TaSbBr [P3m1], on the lattice of TaSbI; rev-vdW-DF2; density of states within about 0.2 eV of the Fermi level 0.830 states/eV per atom; mean Fermi velocity 3.153 10⁵ m/s
Ag6InSn [P4/mmm], -2% uniaxial strain along [001]; DFT (LDA); density of states within about 0.2 eV of the Fermi level 0.296 states/eV per atom
Ge2SiC [P-4m2], -2% biaxial strain in the (100) plane; DFT-PBEsol; density of states within about 0.2 eV of the Fermi level 0.083 states/eV per atom; energy relative to the unstrained cell 9.658 meV/atom; mean in-plane stress, positive in tension -4.663 GPa
orthorhombic RuB2, -0.8% uniaxial strain along [100]; DFT (LDA); density of states within about 0.2 eV of the Fermi level 0.206 states/eV per atom